Si(110) surface with its remaining dangling bonds terminated by H, reaction Si2H6(g) → Si2H5* + H* (dissociative adsorption) at two top atoms that surface each other across a trough (bare Si and bare Si), 1.25 nm² cell
functional: RPBE//r²SCAN+rVV10
remark: not checked against measurements
adsorption energy before reaction (negative if bound): 0.17 eV
reaction energy (from the separated reactants to the product): -1.77 eV

α-cristobalite SiO₂(101) surface with 4.9 single silanol groups/nm², reaction O-SiHCl2* + H → O-SiHCl* + HCl (ligand's removal by a hydrogen atom; following O-H* + SiHCl3 → O-SiHCl2* + HCl; the grafted Si is bonded to one O of the surface), 1.63 nm² cell
functional: RPBE//r²SCAN+rVV10
remark: not checked against measurements; no other adsorption site was searched
adsorption energy before reaction (negative if bound): 0.08 eV